{"formula": "polar Pca2₁ phase of HfO2 with 12.5 cat.% Ti", "case": "Hf28Ti4O64 SQS (one configuration), (111) film strained biaxially by 0%, collective polarization reversal, anions crossing the cation planes, Pbcm-mediated", "xc": "r²SCAN+rVV10", "remark": "not checked against measurements", "ferroelectric switching barrier [meV per formula unit]": 137.2, "total energy change on polarization reversal with the dopant configuration frozen [meV per formula unit]": -0.2, "half of the polarisation reversal 2P_s along the c-axis [μC/cm2]": 69.7, "spontaneous polarisation normal to the film surface, Ps,⊥ [μC/cm2]": 40.6}
{"formula": "polar orthorhombic (Pca21) HfO2 with Be on 3.12% of the cation sites and compensating vacancies on 1.56% of the O sites", "case": "(001) film, +2% biaxial strain, Hf31BeO63 SQS cell, homogeneous polarization switching with polar and spacer layers interchanged", "xc": "r2SCAN meta-GGA", "remark": "not checked against measurements", "ferroelectric switching barrier [meV per formula unit]": 29.3, "total energy change on polarization reversal with the dopant configuration frozen [meV per formula unit]": 7.8, "half of the polarisation reversal 2P_s along the c-axis [μC/cm2]": 37.5}
{"formula": "polar orthorhombic (Pca21) Hf0.5Zr0.5O2 with La on 12.5% of the cation sites and compensating vacancies on 3.12% of the O sites", "case": "(001) film at 0% biaxial strain, one quasi-random Hf14Zr14La4O62 cell, uniform polarization reversal with oxygen crossing the cation planes, through Pbcm", "xc": "DFT-LDA", "remark": "not checked against measurements; includes an atom's hop to another site", "ferroelectric switching barrier [meV per formula unit]": 180.0, "total energy change on polarization reversal with the dopant configuration frozen [meV per formula unit]": 55.9, "half of the polarisation reversal 2P_s along the c-axis [μC/cm2]": 76.2}
{"formula": "polar orthorhombic (Pca21) HfO2 with Er on 6.25% of the cation sites and compensating vacancies on 1.56% of the O sites", "case": "(111) film at -2% biaxial strain, one quasi-random Hf30Er2O63 cell, uniform polarization reversal with oxygen crossing the cation planes, through Pbcm", "xc": "DFT (PBEsol)", "remark": "not checked against measurements", "ferroelectric switching barrier [meV per formula unit]": 153.0, "total energy change on polarization reversal with the dopant configuration frozen [meV per formula unit]": 8.5, "half of the polarisation reversal 2P_s along the c-axis [μC/cm2]": 66.1}
{"formula": "polar orthorhombic (Pca21) Hf0.5Zr0.5O2 with Ba on 6.25% of the cation sites and compensating vacancies on 3.12% of the O sites", "case": "Hf15Zr15Ba2O62 SQS (one configuration), (111) film strained biaxially by 0%, collective polarization reversal, anions crossing the cation planes, Pbcm-mediated", "xc": "DFT-LDA", "remark": "not checked against measurements", "ferroelectric switching barrier [meV per formula unit]": 126.0, "total energy change on polarization reversal with the dopant configuration frozen [meV per formula unit]": -0.2, "half of the polarisation reversal 2P_s along the c-axis [μC/cm2]": 60.0}
{"formula": "polar Pca2₁ phase of Hf0.5Zr0.5O2 with 12.5 cat.% Ti", "case": "(001)-oriented film at 0% biaxial strain, single Hf14Zr14Ti4O64 special quasirandom structure, lowest unconstrained polarization-switching path found for 32 formula units", "xc": "DFT (PBEsol)", "remark": "not checked against measurements", "ferroelectric switching barrier [meV per formula unit]": 33.1}
{"formula": "polar Pca2₁ Hf0.5Zr0.5O2 with cation-site fractions of 12.5% Sc and 6.25% W", "case": "zero external stress, single Hf13Zr13Sc4W2O64 SQS cell, concerted ferroelectric switching via tetragonal geometry", "xc": "HSE06 on r²SCAN+rVV10 geometries", "remark": "not checked against measurements; the tetragonal structure is distorted", "ferroelectric switching barrier [meV per formula unit]": 32.5}
{"formula": "Mg and Ti co-doped wurtzite GaN (8.33% and 8.33% of cation sites, respectively)", "case": "uniform switching path through layered-hexagonal, (0001) film, ε_biax = +2%, one quasirandom Ga40Mg4Ti4N48 cell", "xc": "r2SCAN meta-GGA", "remark": "not checked against measurements", "ferroelectric switching barrier [meV per formula unit]": 359.7, "total energy change on polarization reversal with the dopant configuration frozen [meV per formula unit]": 3.0, "half of the polarisation reversal 2P_s along the c-axis [μC/cm2]": 122.8}
{"formula": "polar Pca2₁ ZrO2 with cation-site fractions of 9.38% Sc and 9.38% V", "case": "zero external stress, single Zr26Sc3V3O64 SQS cell, concerted ferroelectric switching via tetragonal geometry", "xc": "DFT (PBEsol)", "remark": "not checked against measurements", "ferroelectric switching barrier [meV per formula unit]": 23.4, "total energy change on polarization reversal with the dopant configuration frozen [meV per formula unit]": 1.9, "half of the polarisation reversal 2P_s along the c-axis [μC/cm2]": 43.9}
{"formula": "wurtzite-type AlN containing O at 6.25% of anion sites and charge-balancing cation vacancies at 2.08% of cation sites", "case": "(0001) film at -3% biaxial strain, Al47N45O3 cell, uniform polarization reversal through the layered hexagonal structure", "xc": "r2SCAN meta-GGA", "remark": "not checked against measurements", "ferroelectric switching barrier [meV per formula unit]": 655.2, "total energy change on polarization reversal with the dopant configuration frozen [meV per formula unit]": 0.0}
{"formula": "Ca and Hf co-doped wurtzite GaN (8.33% and 8.33% of cation sites, respectively)", "case": "uniform switching path through layered-hexagonal, (0001) film, ε_biax = +2%, one quasirandom Ga40Ca4Hf4N48 cell", "xc": "DFT-LDA", "remark": "not checked against measurements", "ferroelectric switching barrier [meV per formula unit]": 335.6, "total energy change on polarization reversal with the dopant configuration frozen [meV per formula unit]": 10.8, "half of the polarisation reversal 2P_s along the c-axis [μC/cm2]": 116.9}
{"formula": "noncentrosymmetric orthorhombic Pca2₁ polymorph of Hf0.5Zr0.5O2", "case": "(011) film, -1% biaxial strain, Hf16Zr16O64 SQS cell, homogeneous polarization switching with polar and spacer layers interchanged", "xc": "DFT-LDA", "remark": "not checked against measurements", "ferroelectric switching barrier [meV per formula unit]": 54.0, "half of the polarisation reversal 2P_s along the c-axis [μC/cm2]": 58.3}
{"formula": "wurtzite ZnO:Ge with 4.17% cation-site substitution and 4.17% of cation sites vacant for charge compensation", "case": "0 GPa, one Zn44Ge2O48 quasirandom supercell, lowest of the unconstrained ferroelectric switching paths found, 48 formula units", "xc": "DFT-LDA", "remark": "not checked against measurements", "ferroelectric switching barrier [meV per formula unit]": 42.1}
{"formula": "wurtzite AlN with Li on 2.08% of the cation sites and Ti on 4.17% of the cation sites", "case": "stress-free, one quasi-random Al45Ti2LiN48 cell, uniform polarization reversal through the layered hexagonal structure", "xc": "DFT-LDA", "remark": "not checked against measurements", "ferroelectric switching barrier [meV per formula unit]": 144.2, "total energy change on polarization reversal with the dopant configuration frozen [meV per formula unit]": -1.1, "half of the polarisation reversal 2P_s along the c-axis [μC/cm2]": 133.6}
{"formula": "Zn and Sn co-doped wurtzite AlN (12.5% and 12.5% of cation sites, respectively)", "case": "fully relaxed, one Al36Zn6Sn6N48 SQS, uniform switching through the layered hexagonal (P6_3/mmc) structure", "xc": "DFT (PBEsol)", "remark": "not checked against measurements", "ferroelectric switching barrier [meV per formula unit]": 244.5, "total energy change on polarization reversal with the dopant configuration frozen [meV per formula unit]": -6.3, "half of the polarisation reversal 2P_s along the c-axis [μC/cm2]": 129.8}
{"formula": "polar orthorhombic (Pca21) ZrO2 with Tb on 6.25% of the cation sites and compensating vacancies on 1.56% of the O sites", "case": "stress-free, one quasi-random Zr30Tb2O63 cell, lowest unconstrained path found for polarization reversal in 32 formula units", "xc": "r²SCAN+rVV10", "remark": "not checked against measurements", "ferroelectric switching barrier [meV per formula unit]": 16.6}